Cd₂OS [P3m1, No. 156], (0001) plane strained biaxially by +2.4% by DFT (PBEsol) -> volume 20.5 Å³/atom
Cu2O [Pn-3m], +4.5% uniaxial strain along [110] by DFT (PBE) (remark: without LO-TO splitting) -> highest zone-center phonon 609 cm-1 [expt.: unstrained Cu2O (Pn-3m): highest zone-centre phonon = 79 meV (Γ4- (Γ15-) mode)]
Cs3CoBr5 [I4/mcm], +1% biaxial strain in the (001) plane by DFT (LDA) -> magnetic moment 0.33 μB/atom
ordered Rb₀.₅Na₀.₅O₄Br [R3m, No. 160] by MACE-MPA-0+D3(BJ) (machine-learned potential) -> volume 19.1 Å³/atom
ordered Sn₀.₅Ge₀.₅O₂ [P2/c, No. 13], (100) plane strained biaxially by -2.4% by DFT (PBEsol) -> energy relative to the unstrained cell 12.31 meV/atom, mean in-plane stress, positive in tension -7.997 GPa
W2MoSi6 [C222], -1.2% biaxial strain in the (010) plane by PET-OMat-S (machine-learned potential) (remark: without LO-TO splitting) -> highest zone-center phonon 433 cm-1
ordered Ir₃Li₃ZnSn₀.₅Ge₀.₅ [Fmm2, No. 42] by PET-OMat-S (machine-learned potential) -> volume 14.0 Å³/atom
NbTa₂VO₈ [Pmmm, No. 47] by DFT (r2SCAN) -> density of states within about 0.4 eV of the Fermi level 0.390 states/eV per atom, spin polarisation near the Fermi level 41.41 %, largest spin moment on one atom 1.980 μB
In₂AgKTe₄ [I4̄, No. 82] by DFT (PBE) -> electron effective mass 0.10 m_e
BaAuTeF [P4/nmm] by DFT (LDA) (remark: doubtful) -> mean electronic relative permittivity 9.167, long-wavelength refractive index (mean over directions) 3.028
CoFe₃B₄ [Pm, No. 6] by DFT (r2SCAN) -> volume 8.0 Å³/atom
BaCaTi2O6 [I-42m], on the lattice of SrCaTi2O6 by DFT (r2SCAN) -> calculated smallest direct gap 2.520 eV